At the r²SCAN+rVV10 level, Mg2PN3 (100) on top of Sr3SiO5 (110) shows a separation work of 1.46 J/m², a shortest interfacial contact distance of 1.94 Å and an interfacial dipole shift of 1.81 eV.
According to r²SCAN+rVV10, P3121 Te(10-10) on Fm-3m PbSe(110) has a separation work of 0.39 J/m², a shortest interfacial contact distance of 3.42 Å and an interfacial dipole shift of -0.32 eV.
At the DFT-r2SCAN level, amorphous SiO2/largely crystalline HfO2 with an oxide layer of 75% Sm and 25% Ti (remark: a learned potential made the glass) shows a threshold voltage shift of -0.375 V, an added stack thickness Δt of 2.733 Å and an energy difference ΔE per cation relative to the parent oxide crystal of -0.151 eV.
At the DFT-r2SCAN level, the crystalline Zr3TiN4/HfSiO4 interface, with 7 O/nm² at the interface (remark: a learned potential made the glass) shows a work function of the separated electrode of 4.264 eV.
According to r²SCAN+rVV10 with HSE06 band edges, MgF2 (100) on top of CaTiO3 (001) has a VBM of MgF2 relative to CaTiO3 of -2.59 eV and a CBM of MgF2 relative to CaTiO3 of 3.12 eV.
According to r²SCAN+rVV10, As2S3 (2L) has an out-of-plane interlayer stiffness of 56.5 GPa/nm, a shear-mode force constant per unit area of 15.7 GPa/nm and a van der Waals gap (nucleus to nucleus) of 2.135 Å.
According to r²SCAN+rVV10 with HSE06 band edges, AgAlSe2 (101) on top of Se (10-10) has a VBM of AgAlSe2 relative to Se of -0.28 eV and a CBM of AgAlSe2 relative to Se of 0.46 eV.
At the dielectric-dependent PBE0 level, the interface between Sc0.8Zr0.2O1.6 and 4H-SiC (remark: a learned potential made the glass) shows a calculated insulator band gap of 5.748 eV.
According to r²SCAN+rVV10 with HSE06 band edges, a film of Zr5Si3 (10-11) on RbHoSe2 (10-14) (remark: this method failed a lab check: a barrier's change between two metals on one substrate; 4f levels left out) has an electron Schottky barrier of 0.52 eV and a hole Schottky barrier of 2.05 eV.
According to r²SCAN+rVV10 with HSE06 band edges, MgRh2O4 (110) on top of InGaAs2 (100) [zincblende (110)] has a VBM of MgRh2O4 relative to InGaAs2 of -1.15 eV and a CBM of MgRh2O4 relative to InGaAs2 of 1.41 eV.
According to r²SCAN with HSE06 band edges, a ScAs contact on InP (001) (remark: this method failed a lab check: a barrier's change between two contacts on one III–V crystal; this method failed a lab check: a barrier's change between two nitrides or other such compounds on Si or Ge) has an electron Schottky barrier of 0.43 eV and a hole Schottky barrier of 0.90 eV.
At the r²SCAN+rVV10 with HSE06 band edges level, Ti(0001) on LiTaO3(11−20) (lithium niobate structure) shows an electron Schottky barrier of 1.01 eV.